DFT results

Crystal; Symmetry; Theory; Result
Pt2NiAl; Fm-3m; DFT-r2SCAN; "ε2 at 0.5 eV excluding the intraband (Drude) term 64; ε2 at 0.75 eV excluding the intraband (Drude) term 48; ε2 at 1 eV excluding the intraband (Drude) term 33; ε2 at 1.25 eV excluding the intraband (Drude) term 21; ε2 at 1.5 eV excluding the intraband (Drude) term 16; ε2 at 2 eV excluding the intraband (Drude) term 11"
ZnAl6; Cmcm; DFT-r2SCAN; "ε2 at 3 eV excluding the intraband (Drude) term 6.0; ε2 at 5 eV excluding the intraband (Drude) term 1.3"
ScGa; Cmcm; DFT-r2SCAN; "ε2 at 3 eV excluding the intraband (Drude) term 9.9; ε2 at 5 eV excluding the intraband (Drude) term 10"
Ta2RhTe6; C2/m; r2SCAN+rVV10; "ε2 at 3 eV excluding the intraband (Drude) term 9.6; ε2 at 5 eV excluding the intraband (Drude) term 10"
Au4Zn3Ga; I4/mmm; DFT-r2SCAN; "ε2 at 0.5 eV excluding the intraband (Drude) term 95; ε2 at 0.75 eV excluding the intraband (Drude) term 33; ε2 at 1 eV excluding the intraband (Drude) term 21; ε2 at 1.25 eV excluding the intraband (Drude) term 21; ε2 at 1.5 eV excluding the intraband (Drude) term 20; ε2 at 2 eV excluding the intraband (Drude) term 17"
Cr2B; I4/mcm; DFT-r2SCAN; "ε2 at 0.5 eV excluding the intraband (Drude) term 65; ε2 at 0.75 eV excluding the intraband (Drude) term 38; ε2 at 1 eV excluding the intraband (Drude) term 32; ε2 at 1.25 eV excluding the intraband (Drude) term 33; ε2 at 1.5 eV excluding the intraband (Drude) term 46; ε2 at 2 eV excluding the intraband (Drude) term 31"
Ca3Ag3AsP2; P-62m; DFT-r2SCAN; "ε2 at 3 eV excluding the intraband (Drude) term 19; ε2 at 5 eV excluding the intraband (Drude) term 7.6"
Sc5Ru4Ir; P4/mmm; DFT-r2SCAN; "ε2 at 3 eV excluding the intraband (Drude) term 12; ε2 at 5 eV excluding the intraband (Drude) term 13"
YMg2Sn; P4/mmm; DFT-r2SCAN; "ε2 at 0.5 eV excluding the intraband (Drude) term 20; ε2 at 0.75 eV excluding the intraband (Drude) term 21; ε2 at 1 eV excluding the intraband (Drude) term 21; ε2 at 1.25 eV excluding the intraband (Drude) term 19; ε2 at 1.5 eV excluding the intraband (Drude) term 17; ε2 at 2 eV excluding the intraband (Drude) term 17"
Mg7In2Al2; C2/m; DFT-r2SCAN; "ε2 at 3 eV excluding the intraband (Drude) term 4.9; ε2 at 5 eV excluding the intraband (Drude) term 1.0"
Ca2Cu3Ge2; C2/m; DFT-r2SCAN; "ε2 at 0.5 eV excluding the intraband (Drude) term 32; ε2 at 0.75 eV excluding the intraband (Drude) term 23; ε2 at 1 eV excluding the intraband (Drude) term 30; ε2 at 1.25 eV excluding the intraband (Drude) term 24; ε2 at 1.5 eV excluding the intraband (Drude) term 27; ε2 at 2 eV excluding the intraband (Drude) term 16"
TiPd3Au4; Immm; DFT-r2SCAN; "ε2 at 3 eV excluding the intraband (Drude) term 14; ε2 at 5 eV excluding the intraband (Drude) term 5.4"
Y3PdPtAgIn3; P-6; DFT-r2SCAN; "ε2 at 3 eV excluding the intraband (Drude) term 15; ε2 at 5 eV excluding the intraband (Drude) term 6.1"
NbV2Ga2; P4/mbm; DFT-r2SCAN; "ε2 at 3 eV excluding the intraband (Drude) term 17; ε2 at 5 eV excluding the intraband (Drude) term 9.3"
ZrCu4Ge2; P42/mnm; DFT-r2SCAN; "ε2 at 0.5 eV excluding the intraband (Drude) term 67; ε2 at 0.75 eV excluding the intraband (Drude) term 40; ε2 at 1 eV excluding the intraband (Drude) term 35; ε2 at 1.25 eV excluding the intraband (Drude) term 28; ε2 at 1.5 eV excluding the intraband (Drude) term 18; ε2 at 2 eV excluding the intraband (Drude) term 17"
Sc2Pt9Ge; P4/mmm; DFT-r2SCAN; "ε2 at 3 eV excluding the intraband (Drude) term 23; ε2 at 5 eV excluding the intraband (Drude) term 9.3"